Within DFT (PBEsol), IrAl (CsCl prototype), Σ3 (111)[11̄0] symmetric tilt GB, N interstitial (1 solute atom per 0.62 nm²) (remark: not checked against measurements) is found to have a segregation energy from an interstitial site in bulk IrAl (negative if bound) (most stable site) of -2.12 eV.